Crystal	Symmetry	Case	Method	Remark	Result
oxygen vacancy in amorphous Ga$_2$O$_3$	-	E$_F$ at CBM, ½O$_2$ as reference state, 180-atom structure no. 6	r²SCAN	a learned potential made the glass; not checked against measurements	lowest defect formation energy over all sites, charge state 0 3.05 eV
amorphous Al$_2$O$_3$ with a surface fluorine density of 7.2 nm⁻²	-	surface Al atom (bonded to 4 O and 2 F; 2.7 Å below the surface's top heavy atom)	r2SCAN ΔSCF on r2SCAN+rVV10 geometries	its lab check passed, but had no case like this; one small patch, and a learned potential made the glass; the surface is metastable, as it has a lower form; its calibration, in a metal, may not carry over	Al 2p3/2 core ionization energy (vacuum-level reference, calibrated using one measured peak) 81.97 eV
Al$_3$Sc	Pm-3m	unsupported 1.02-nm-thick nanosheet with (100) faces, made, 5-atomic-layer slab, Al termination on both surfaces, ordered F overlayer adsorbed on the upper one at a coverage of 6 atoms/nm², 300 K, current ∥ [010]	PBEsol on rescaled r2SCAN geometries	not checked against measurements	G$_{ball}$/W (ΔE$_F$ = -0.2 eV) 6.31 G₀/nm; G$_{ball}$/W (ΔE$_F$ = -0.1 eV) 5.71 G₀/nm; G$_{ball}$/W (ΔE$_F$ = +0.1 eV) 5.00 G₀/nm; G$_{ball}$/W (ΔE$_F$ = +0.2 eV) 5.82 G₀/nm
Si segregant at the Ti-terminated Ir(111)/TiN(111) coincidence interface	-	Γ = 1/1.02 atoms/nm², 16:13 interface supercell, twisted by 13.9°, TiN lattice strained 0.8% and 0.8%	RPBE	the same calculation in r2SCAN missed its lab check; an idealized interface, with no sites tried inside the TiN; the conductor would break within itself first	Rice-Wang strengthening energy per solute atom (positive = strengthening, negative = embrittling), solute remaining on the TiN surface 0.01 eV
aqueous [FeCl4]⁻	-	tetrahedral, sextet	B3LYP-D4/C-PCM with no outer waters	-	Fe–Cl bond length 2.231 Å
wurtzite Al$_{0.75}$Sc$_{0.25}$N containing 16.7 at.% lanthanum relative to total cations	-	(0001) epitaxial film, -2% biaxial strain, alloy modeled by one Al$_{28}$Sc$_{12}$La$_8$N$_{48}$ SQS	r2SCAN+rVV10	not checked against measurements	static dielectric constant perpendicular to c at fixed strain 12.85; κ$_{33}$ (static, fixed strain) 15.38
Si(100)-(2×1) with coadsorbed NH$_2$ and H (one pair per dimer, all NH$_2$ along one edge of the dimer row)	-	band of the symmetric Si-C stretch of CH3 bonded to Si (mixed with the bend of NH bonded to two Si; one mode per cell) at the reacting site after the step N-H* + SiMe3(NMe2) → N-SiMe3* + HNMe2, cell covering 1.2 square nanometres	r2SCAN+rVV10	not checked against measurements; this method's intensities are noisy on Si and Ge, and weak ones by twofold or more; the product may have lower forms	IR intensity per cell with the field normal to the surface 0.1 km/mol
elementary step AlHF* + * → AlH* + F* on Ru(0001)	-	-	harmonic transition-state theory on optB88-vdW//rev-vdW-DF2	the same calculation in rev-vdW-DF2 missed its lab check on barriers	200 °C forward rate constant, log10(k/s⁻¹) -7.6; 300 °C forward rate constant, log10(k/s⁻¹) -4.0; 400 °C forward rate constant, log10(k/s⁻¹) -1.5; common logarithm of the rate constant of the back reaction in s⁻¹ per site, at 300 °C and unit coverages 11.7
La$_3$Ta$_2$N$_6$	I4/mmm	r2SCAN-optimized geometry	LAK	-	ballistic conductance per unit area across the (001) plane 0.0247 ×10¹⁵ S/m²; ballistic conductance per unit area across the (100) plane 0.232 ×10¹⁵ S/m²; ballistic conductance per unit area across the (110) plane 0.246 ×10¹⁵ S/m²; ballistic conductance per unit area across the (101) plane 0.227 ×10¹⁵ S/m²; ballistic conductance per unit area across the (111) plane 0.244 ×10¹⁵ S/m²
Ni(acac)2 adsorbed on Al/Ni-terminated NiAl(110) precovered with 21.9 Ni per nm²	-	1.64 nm² cell, acac: acetylacetonate	r2SCAN+rVV10//rev-vdW-DF2	the same calculation in rev-vdW-DF2 missed its lab check on clean surfaces; may include the slab's own magnetism; the program warned about an electronic state; it binds differently on the clean surface	ΔΔE_ads vs. clean surface (positive = weaker binding) -1.06 eV
CH$_3$NH(ads) → CH$_3$(ads) + NH(ads) on mixed-terminated (Co/Si) CoSi$_2$(110)	-	-	rev-vdW-DF2	not checked against measurements	ΔE$_{rxn}$ (species adsorbed separately) -0.23 eV
Sn on B's site beside Cl on N's site in free-standing monolayer h-BN	-	-	r2SCAN+rVV10	depends on the cell's size; not checked against measurements	formation energy when neutral (from α-Sn, Cl2 gas, α-B and N2 gas) 6.71 eV